DFT results

Si(100)-(2×1):H (one H per dimer atom), reaction Si-H* + TaF5 → Si-TaF4* + HF (ligand exchange on a hydrogen-ended surface), 1.18 nm² surface cell
functional: transition-state theory on rev-vdW-DF2//r2SCAN+rVV10
remark: not checked against measurements
log10(r/s⁻¹) per free site from the gas at 1 Torr and 100 °C: -13.7
log10(r/s⁻¹) per free site from the gas at 1 Torr and 200 °C: -10.5
log10(r/s⁻¹) per free site from the gas at 1 Torr and 300 °C: -8.4
log10(r/s⁻¹) per free site from the gas at 1 Torr and 400 °C: -6.9
log10 surface reaction rate constant (s⁻¹, from the adsorbed state, 100 °C): -8.1
log10 surface reaction rate constant (s⁻¹, from the adsorbed state, 200 °C): -3.7

α-cristobalite SiO2(101) with a single-silanol density of 4.9 nm⁻², reaction O-AlH2(NEtMe2)* + H2O → O-AlH(OH)(NEtMe2)* + H2 (co-reactant's ligand exchange; following O-H* + AlH3(NEtMe2) → O-AlH2(NEtMe2)* + H2; the grafted Al is bonded to one O of the surface), 1.63 nm² surface cell
functional: transition-state theory on r2SCAN+rVV10
remark: this method missed its lab check on barriers
log10(r/s⁻¹) per free site from the gas at 1 Torr and 200 °C: 4.6
log10(r/s⁻¹) per free site from the gas at 1 Torr and 300 °C: 4.0
log10(r/s⁻¹) per free site from the gas at 1 Torr and 400 °C: 3.6
log10 surface reaction rate constant (s⁻¹, from the adsorbed state, 100 °C): 6.7
log10 surface reaction rate constant (s⁻¹, from the adsorbed state, 200 °C): 7.8
log10 surface reaction rate constant (s⁻¹, from the adsorbed state, 300 °C): 8.5